Computed values

1. wurtzite GaN in P63mc, Fe on Ga's site next to P on N's site, charge -1, spin 2, about Cs symmetry, nucleus: Ga with 3 N at 1.95 Å and 1 P at 2.20 Å, 3.75 Å from the atom with the most spin: PBEsol on HSE06 geometries (remark: the isotropic part lacks core polarization) isotropic hyperfine parameter a(⁶⁹Ga) -11.8 MHz, b(⁶⁹Ga) (axial hf term, A∥ = a + 2b) 0.19 MHz
2. monoclinic gallium sesquioxide, (Be_Ga–Ti_Ga) defect complex, charge +1, spin 1/2, on the Ga site with 4 O at a mean 1.84 Å and the Ga site with 6 O at a mean 2.00 Å, about Cs symmetry, nucleus: Ga with 4 O at 1.83 to 1.88 Å, 3.35 Å from the atom with the most spin, mean of 2 alike: HSE06 (remark: the isotropic part lacks core polarization) isotropic hyperfine parameter a(⁶⁹Ga) -3.25 MHz, b(⁶⁹Ga) (axial hf term, A∥ = a + 2b) 0.42 MHz
3. zincblende gallium monophosphide in F-43m, #216, Hf_Ga, charge -1, spin 1, about C3v symmetry, nucleus: Ga with 4 P at 2.34 to 2.37 Å, 3.91 Å from the atom with the most spin, mean of 3 alike: DD-PBE0 on HSE06 geometries (remark: the isotropic part lacks core polarization) isotropic hyperfine parameter a(⁶⁹Ga) 134 MHz, b(⁶⁹Ga) (axial hf term, A∥ = a + 2b) 1.33 MHz
4. theta-aluminum(III) oxide, (Ga_Al–V_O) defect complex, charge -1, spin 1/2, on the Al site with 4 O at a mean 1.77 Å and the O site with 3 Al at a mean 1.79 Å, about C1 symmetry, nucleus: Ga with 3 O at 1.91 to 1.99 Å and 1 Al at 2.42 Å, part of the defect, 3.11 Å from the atom with the most spin: HSE06 (remark: the isotropic part lacks core polarization) isotropic hyperfine parameter a(⁶⁹Ga) 1951 MHz, b(⁶⁹Ga) (axial hf term, A∥ = a + 2b) 40.6 MHz
5. zincblende gallium monoarsenide, Hf_Ga, charge 0, spin 1/2, about D2 symmetry, nucleus: Ga with 4 As at 2.45 to 2.46 Å, 4.04 Å from the atom with the most spin, mean of 4 alike: HSE06 (remark: the isotropic part lacks core polarization) isotropic hyperfine parameter a(⁶⁹Ga) 106 MHz, b(⁶⁹Ga) (axial hf term, A∥ = a + 2b) 1.87 MHz
6. wurtzite zinc monoxide, (Cu_Zn–Ga_Zn) defect complex, charge +1, spin 1/2, about C1 symmetry, nucleus: Ga with 4 O at 1.84 to 1.87 Å, part of the defect, 3.37 Å from the atom with the most spin: DD-PBE0 on HSE06 geometries (remark: rough, as it's sensitive to the k-mesh; the isotropic part lacks core polarization) isotropic hyperfine parameter a(⁶⁹Ga) -1.00 MHz, b(⁶⁹Ga) (axial hf term, A∥ = a + 2b) 0.43 MHz
7. InGaZnO4 in P2/m, N on O's site next to N on O's site, Ga and Zn ordered in rows, charge -1, spin 1/2, on the O site with 2 Ga and 2 Zn at a mean 2.03 Å and the O site with 2 Ga and 2 Zn at a mean 2.03 Å, about C1 symmetry, nucleus: Ga with 4 O at 1.87 to 2.19 Å and 1 N at 1.91 Å, 1.91 Å from the atom with the most spin: DD-PBE0 on HSE06 geometries (remark: the isotropic part lacks core polarization) isotropic hyperfine parameter a(⁶⁹Ga) -128 MHz, b(⁶⁹Ga) (axial hf term, A∥ = a + 2b) 1.71 MHz
8. tetragonal rutile tin(IV) oxide, (Al_Sn–Ga_Sn) defect complex, charge -1, spin 1/2, about Cs symmetry, nucleus: Ga with 6 O at 1.95 to 2.23 Å, part of the defect, 2.23 Å from the atom with the most spin: HSE06 (remark: the isotropic part lacks core polarization) isotropic hyperfine parameter a(⁶⁹Ga) -28.6 MHz, b(⁶⁹Ga) (axial hf term, A∥ = a + 2b) -0.54 MHz